Calculated properties

Compound & Case & Theory & Remark & Result \\
\hline
amorphous Si$_3$N$_4$ bearing 4.3 fluorine atoms and 4.3 NH groups per square nanometer & reaction N-H* + Hf(OtBu)4 → N-Hf(OtBu)3* + tBuOH (Hf(OtBu)4 = tetrakis(tert-butoxo)hafnium), 1.16 nm² cell, gas at 10 Pa & transition-state theory on rev-vdW-DF2//r2SCAN+rVV10 & not checked against measurements; its edge-sharing tetrahedra may be unusually reactive; one patch of a glass that a learned potential made; the slab has a lower form & −k$_B$ d ln k$_{des}$/d(1/T) of the gaseous product at 250 °C 0.56 eV; log10 k$_{des}$ (k$_{des}$ in s⁻¹) for the gaseous product at 250 °C 12.5 \\
amorphous SiO$_2$ surface with an OH density of 4.1 nm⁻² & reaction O-H* + Ni(dmap)2 → O-Ni(dmap)* + Hdmap (Ni(dmap)2 = bis(1-dimethylamino-2-propoxo)nickel), 1.45 nm² cell, gas at 10 Pa & transition-state theory on HSE06-D3(BJ)//r2SCAN+rVV10 & not checked against measurements; one patch of a glass that a learned potential made; the slab has a lower form; with estimated vibrations & −k$_B$ d ln k$_{des}$/d(1/T) of the gaseous product at 250 °C 1.24 eV; log10 k$_{des}$ (k$_{des}$ in s⁻¹) for the gaseous product at 250 °C 7.9 \\
amorphous HfO2 with 6.7 OH per nm² & reaction [C6H6N]* + Hf(NO3)4 → NO3* + [C6H6N]Hf(NO3)3 at a full inhibitor layer of aniline (bound by aniline + OH* → C6H6N* + H2O; 4.2 per nm²), 1.19 nm² cell, gas at 10 Pa & transition-state theory on optB88-vdW//r2SCAN+rVV10 & not checked against measurements; one patch of a glass that a learned potential made; with estimated vibrations & −k$_B$ d ln k$_{des}$/d(1/T) of the gaseous product at 250 °C 1.74 eV; log10 k$_{des}$ (k$_{des}$ in s⁻¹) for the gaseous product at 250 °C 4.5 \\
Mo(110), with half a layer of O in threefold hollows (2×1) & reaction [C4H9S]* + MoO2Cl2 → Cl* + [C4H9S]MoO2Cl at a full inhibitor layer of butanethiol (bound by BuSH → C4H9S* + ½ H2; 5.0 per nm²), less one molecule per cell,, 1.82 nm² cell, gas at 10 Pa & transition-state theory on rev-vdW-DF2//r2SCAN+rVV10 & not checked against measurements; the reference layer relaxed to a lower form; the separated products may be too high; with estimated vibrations & −k$_B$ d ln k$_{des}$/d(1/T) of the gaseous product at 400 °C 1.37 eV; log10 k$_{des}$ (k$_{des}$ in s⁻¹) for the gaseous product at 400 °C 9.3 \\
TiN(111), with a full layer of O in the places of the next N, and H on one O in three & reaction O-H* + Hf(OiPr)4 → O-Hf(OiPr)3* + iPrOH (Hf(OiPr)4 = tetraisopropoxohafnium), 1.62 nm² cell, gas at 10 Pa & transition-state theory on optB88-vdW//r2SCAN+rVV10 & not checked against measurements & −k$_B$ d ln k$_{des}$/d(1/T) of the gaseous product at 250 °C 1.27 eV; log10 k$_{des}$ (k$_{des}$ in s⁻¹) for the gaseous product at 250 °C 6.8 \\
bare Ru(0001) & reaction [C4H10O3P]H* + HfCl4 → [C4H10O3P]HfCl3* + HCl at a full inhibitor layer of butylphosphonic acid (bound by BuPO3H2 → PC4H10O3* + ½ H2; 5.7 per nm²), less one molecule per cell,, 1.57 nm² cell, gas at 10 Pa & transition-state theory on rev-vdW-DF2//r2SCAN+rVV10 & not checked against measurements; the reference layer relaxed to a lower form; with estimated vibrations & −k$_B$ d ln k$_{des}$/d(1/T) of the gaseous product at 250 °C 0.29 eV; log10 k$_{des}$ (k$_{des}$ in s⁻¹) for the gaseous product at 250 °C 12.8 \\
amorphous InGaZnO4 with 6.9 OH per nm² & reaction O-H* + Hf(MeCp)2Me(OMe) → O-Hf(MeCp)2Me* + MeOH (Hf(MeCp)2Me(OMe) = methoxo(methyl)bis(methylcyclopentadienyl)hafnium), 1.16 nm² cell, gas at 10 Pa & transition-state theory on r2SCAN+rVV10 & not checked against measurements; one patch of a glass that a learned potential made; the slab has a lower form; with estimated vibrations & −k$_B$ d ln k$_{des}$/d(1/T) of the gaseous product at 250 °C 1.14 eV; log10 of the pre-exponential of the product desorption step in s⁻¹ at 250 °C 17.1; log10 k$_{des}$ (k$_{des}$ in s⁻¹) for the gaseous product at 250 °C 6.1 \\
clean Cu(111) surface & reaction C4H11O3Si* + H2O → Si(nBu)(OH)3 + OH* at a full inhibitor layer of butyltrihydroxysilane (bound by Si(nBu)(OH)3 → SiC4H11O3* + ½ H2; 5.4 per nm²), 1.48 nm² cell, gas at 10 Pa & transition-state theory on optB88-vdW//r2SCAN+rVV10 & r2SCAN+rVV10 missed its lab check on layers' densities and losses & −k$_B$ d ln k$_{des}$/d(1/T) of the gaseous product at 250 °C 1.19 eV; log10 k$_{des}$ (k$_{des}$ in s⁻¹) for the gaseous product at 250 °C 9.9 \\
amorphous MoO3 with 4.1 OH per nm² (a model of molybdenum's native oxide) & reaction O-H* + Ru(EtCp)2 → O-Ru(EtCp)* + EtCpH (Ru(EtCp)2 = bis(ethylcyclopentadienyl)ruthenium) at a full inhibitor layer of pyridine (bound by pyridine → C5H4N* + H*; 2.0 per nm²), 1.46 nm² cell, gas at 10 Pa & transition-state theory on rev-vdW-DF2//r2SCAN+rVV10 & not checked against measurements; a structure isn't fully relaxed; its electronic state is in doubt; one patch of a glass that a learned potential made; with estimated vibrations & −k$_B$ d ln k$_{des}$/d(1/T) of the gaseous product at 250 °C 0.96 eV; log10 k$_{des}$ (k$_{des}$ in s⁻¹) for the gaseous product at 250 °C 9.4 \\
amorphous WO3 with 4.1 OH per nm² (a model of tungsten's native oxide) & reaction Ru(chd)(CO)3 → Ru(chd)(CO)2* + CO (Ru(chd)(CO)3 = tricarbonyl(1,3-cyclohexadiene)ruthenium), 1.46 nm² cell, gas at 10 Pa & transition-state theory on rev-vdW-DF2//r2SCAN+rVV10 & not checked against measurements; one patch of a glass that a learned potential made & −k$_B$ d ln k$_{des}$/d(1/T) of the gaseous product at 250 °C 0.12 eV; log10 k$_{des}$ (k$_{des}$ in s⁻¹) for the gaseous product at 250 °C 12.6 \\